Simulation summary

- sodium hexafluorostannate (Na2SnF6) (P-31m), Pb-on-Na substitution, 1/6 substitution: HSE calculated widest gap near the Fermi level 5.415 eV, calculated gap between filled and empty levels 0.000 eV
- PdGeS3 (C2/m), Ga-on-Ge substitution, 1/6 substitution: HSE calculated widest gap near the Fermi level 1.954 eV, calculated gap between filled and empty levels 0.000 eV
- Al4B3P3As4 (R3m), neutral P-on-As antisite (site 4 of 4), 56-atom cell: BEEF-vdW calculated widest gap near the Fermi level 0.567 eV, calculated gap between filled and empty levels 0.567 eV
- BaCuAsS4 (I-4): DFT-LDA calculated widest gap near the Fermi level 1.085 eV, calculated gap between filled and empty levels 1.085 eV
- zirconium fluoride (ZrF4), 2D form: GGA-PBEsol calculated widest gap near the Fermi level 5.718 eV, calculated gap between filled and empty levels 5.718 eV
- GeSi10C (P3m1): HISS calculated widest gap near the Fermi level 0.482 eV, calculated gap between filled and empty levels 0.482 eV
- gallium trifluoride (GaF3) (Cmcm), neutral vacancy on the F sublattice (site 2 of 4), supercell size: 24 atoms: GGA-PBEsol calculated widest gap near the Fermi level 3.617 eV, calculated gap between filled and empty levels 0.000 eV; vs experimental value: undoped GaF3 (R-3c): band gap = 9.8 eV
- FrTl2F7 (Cmmm), neutral F self-interstitial, supercell size: 30 atoms: DD-r2SCANH (remark: doubtful) calculated widest gap near the Fermi level 5.012 eV
- CaB12Sn (Fm-3m), neutral vacancy on the Ca sublattice, supercell size: 56 atoms: mTASK calculated widest gap near the Fermi level 0.442 eV, calculated gap between filled and empty levels 0.000 eV
- bis(hydrazine)manganese(II) chloride (MnN4H8Cl2) (C2/m): optB86b-vdW+U calculated widest gap near the Fermi level 3.760 eV, calculated gap between filled and empty levels 3.760 eV
- strontium metasilicate (SrSiO3) (Pm-3m), Zr-on-Sr substitution, 1/8 substitution: HSE (remark: doubtful: the moment doesn't fit the electron count, so bands are partly filled on this k-mesh) calculated widest gap near the Fermi level 4.646 eV, calculated gap between filled and empty levels 0.000 eV, net spin moment of the cell 1.75 μB, largest spin moment on one atom 1.249 μB
- LaAl3O6 (C2/c), Sr-on-La substitution, 1/4 substitution: vdW-DF-cx calculated widest gap near the Fermi level 3.800 eV, calculated gap between filled and empty levels 0.237 eV
- ScAuOSe (P2_1), neutral Se-on-Au antisite (2-fold site), supercell size: 32 atoms: GGA-PBEsol calculated widest gap near the Fermi level 0.917 eV, calculated gap between filled and empty levels 0.000 eV
- SrHfV2O8 (C2/m), N-on-O substitution (site 2 of 3), 1/32 substitution: r2SCAN+rVV10 (remark: doubtful) calculated widest gap near the Fermi level 1.892 eV
- AgNCO (P2_1/m), Cd-on-Ag substitution, 1/8 substitution: TASK calculated widest gap near the Fermi level 1.971 eV, calculated gap between filled and empty levels 0.000 eV
- Ge5Si3 (Amm2), neutral Si-on-Ge antisite (site 3 of 4), supercell size: 48 atoms: evGW0@r2SCAN calculated widest gap near the Fermi level 0.726 eV, calculated gap between filled and empty levels 0.726 eV